Simulation summary

We ran GW (G₀W₀@r²SCAN) on CaCoP₂O₇ in P1̄, #2 and found that its theoretical band gap is 4.95 eV.